| Formula | Symmetry | Theory | Remark | Formation enthalpy [eV/atom] | lab value |
|---|---|---|---|---|---|
| Cd$_{4}$Zn$_{2}$S$_{5}$Te | #156 | r²SCAN | doubtful: it includes the strain energy of another functional's geometry | -0.76 | - |
| SiGe | I-4m2 | PBE | - | 0.32 | - |
| cadmium telluride | #194 | PBE+D3(BJ) | - | -0.24 | CdTe (F-43m): formation enthalpy -92.5 kJ/mol (single crystal, 298 K) |
| beta-molybdenum disilicide | - | LDA | - | -0.50 | MoSi2 (tetragonal, I4/mmm): formation enthalpy -131.8 kJ/mol, or -0.4553 eV/atom (298 K) |
| cubic ReVSr2S6 | Fm-3m, no. 225 | AM05 | - | -0.92 | - |
| ScAlN$_{2}$ | #12 | r2SCAN+rVV10 | doubtful: it includes the strain energy of another functional's geometry | -1.77 | - |
| CoCu | #129 | r²SCAN | doubtful: it includes the strain energy of another functional's geometry | 0.08 | - |
| Sr$_{4}$Ga$_{2}$PN | #38 | MACE-MPA-0 (machine-learned potential) | - | -0.54 | - |
| GeSi$_{4}$C$_{5}$ | #160 | PBEsol | doubtful: it includes the strain energy of another functional's geometry | -0.13 | - |
| ScCoF$_{5}$ | #63 | PBE+U | - | -3.37 | - |
| Mg$_{3}$Cd$_{2}$O$_{5}$ | #139 | TPSS | doubtful: it includes the strain energy of another functional's geometry | -1.99 | - |
| Sr3HfRuO7 | I4mm | MACE-MPA-0 (machine-learned potential) | - | -2.75 | - |